Simulation summary

Calculations on a C atom (in C3H9Si; bonded to 3 H and Si; one of 3 alike) of reacted SiMe3Cl (split into C3H9Si (on O) and Cl (on Zr)) on bare monoclinic ZrO2(-111) (coverage 0.75 per nm²) with r2SCAN+rVV10 (remark: other products may be lower) yield a C-H bond distance of 1.09 Å, a C-Si bond distance of 1.87 Å and a height above the topmost non-hydrogen atom of the adsorbate-free surface of 2.3 Å.
With r2SCAN+rVV10, we obtain for an individual N₂ molecule on an unsupported, one-atom-thick h-BN membrane perforated by removing one six-atom ring, with each of the 6 rim atoms bonded to one hydrogen atom (at the penetration transition state) a pore widening, taken as the average in-plane shift of the nearest atoms away from the guest of 0.16 Å, a displacement of the most displaced sheet atom of 1.45 Å, a ΔE_def of the membrane of 0.78 eV and a total spin moment Ms of 0.00 μB.
With r²SCAN, we obtain for an O atom (bonded to 2 In and 2 Zn; 2.78 Å from the defect) at an O vacancy holding two H (charge +2; as one H on metal and a hydroxyl; the missing O was bonded to 2 In and 2 Zn; nearest metals In at 2.0 Å, Zn at 2.1 Å, In at 2.7 Å, Zn at 3.3 Å and Zn at 3.4 Å) in amorphous indium-zinc oxide (2:1 In:Zn) (remark: such values missed their lab check; a learned potential made the glass) a ¹⁷O NMR quadrupolar coupling parameter C_Q of -2.07 MHz and an EFG asymmetry parameter η of 0.71.
With r2SCAN+rVV10, we obtain for the band of the bend of SiH bonded to Ge and two Si (2 modes per cell) at the reacting site before the step SiH2Cl2(g) → SiH2Cl* + Cl* (at two bonded surface atoms (bare Ge and bare Ge)) on Si(110) surface with all other sites capped by H (supercell cross-section 1.3 nm²) an intensity-weighted mean harmonic frequency of 614 cm^-1 and a harmonic frequency with H replaced by D of 454 cm^-1.
Calculations on the reaction Zn(CH3)2(g) → ZnCH3* + CH3* (dissociative adsorption; ZnCH3 goes to the As atom and CH3 to the Ga atom) at a threefold atom at the trench's edge and the dimer atom that it bears (bare Ga and bare As) on clean GaAs(001)-β2(2×4) (2.55 nm² cell) with HSE06-D3(BJ)//r2SCAN+rVV10 (remark: not checked against measurements) yield a pre-reaction adsorption energy, negative when bound of -0.57 eV and a reaction energy relative to the separated reactants of -1.54 eV.
Calculations on the gas-phase reaction GaPh3 → GaPh2 + Ph with a collision-limit estimate on ωB97M(2)//PBE0-D3(BJ) (remark: not checked against measurements) yield an upper limit of log10 k∞ (k∞ in s⁻¹) at 200 °C of -21.1, an upper limit of log10 k∞ (k∞ in s⁻¹) at 300 °C of -13.8 and an upper limit of log10 k∞ (k∞ in s⁻¹) at 400 °C of -8.7.
With r2SCAN on r2SCAN+rVV10 geometries, we obtain for reacted CH2 (turned into CH3 (with H from the slab, on O)) on hydroxylated (0001) surface of α-Al₂O₃ with a bridging OH density of 15.3 nm⁻² (adsorbed at a surface density of 0.73 × 10¹⁴ per cm²) (remark: other products may be lower) a vacuum-level shift upon adsorption (vs. the adsorbate-free surface) of 0.04 eV.
With rev-vdW-DF2, we obtain for the (101) surface of VAl3 (space group I4/mmm) (outer planes as cut: Al/Al/V/Al at depths of 0.0/0.9/1.7/2.6 Å, axes: 3.8 × 3.8 × 8.3 Å) (remark: not checked against measurements) a surface energy (at mid-range chemical potentials) of 1.9 J m⁻², a surface energy (Al-poor limit) of 2.0 J m⁻² and a surface energy (Al-rich limit) of 1.8 J m⁻².
With transition-state theory with Eckart tunneling on PBE0-D3(BJ)//ωB97X-D3(BJ), we obtain for the gas-phase silylation TaF5 + SiH2Cl2 → Ta(SiHCl2)F4 + HF (remark: not checked against measurements) a log10(k∞/cm³ molecule⁻¹ s⁻¹) at 100 °C of -37.3, a log10(k∞/cm³ molecule⁻¹ s⁻¹) at 200 °C of -32.5, a log10(k∞/cm³ molecule⁻¹ s⁻¹) at 300 °C of -29.3 and a log10(k∞/cm³ molecule⁻¹ s⁻¹) at 400 °C of -27.0.
With r2SCAN+rVV10//rev-vdW-DF2, we obtain for HCO* decomposition to CH* + O* on the Si termination of C49-TiSi₂(021) in the a < c < b cell setting (remark: not checked against measurements) an energy of reaction with all species adsorbed separately of -2.06 eV.
Calculations on a Zn atom (bonded to 4 O; 3.61 Å from the defect) at an O vacancy holding one H (charge -1; as H on metal; the missing O was bonded to 3 In; nearest metals In at 2.1 Å, In at 2.1 Å, In at 2.3 Å, In at 3.5 Å and Zn at 3.5 Å) in amorphous indium-zinc oxide (1:5 In:Zn) with r²SCAN (remark: not checked against measurements; a learned potential made the glass; it may ionize in a larger cell; metals trap two of the electrons, and in HSE06 such forms are almost never as stable as charge +1; without the cell's charged background, about 0.2 eV higher per unit of positive charge; with the core hole its sign may differ) yield an initial-state Zn 1s binding energy relative to the average for zinc in the defect-free film of -0.20 eV and a change in the atom's initial-state Zn 1s binding energy on introducing the defect of -0.08 eV.
With ωB97M-V//ωB97X-D3(BJ), we obtain for the gas-phase dissociation Ge(allyl)Cl3⁺ → GeCl3⁺ + allyl (remark: not checked against measurements) a D(0 K) of 1.89 eV.